Calculated properties

Ag1 Cu2 Ni1 (space group R-3m), (11-20) facet, thickness t = 3.9 Å by PBEsol -> work function 4.5 eV
In1 La1 Ni2 (space group P63/mmc), (11-20) facet, thickness t = 11.0 Å by GAM -> work function 3.3 eV
Al1 Mo2 (space group P-3m1), (10-11) facet, thickness t = 4.4 Å by r2SCAN -> work function 3.9 eV
In1 Pd2 Ti2, (100)-cut slab, thickness t ≈ 11 Å (ordered-cell indices), Pt substitution at the outermost Pd sites by r2SCAN (remark: doubtful: the cells may be in different spin or electronic states, so their differences needn't come from the stated change) -> work function 3.9 eV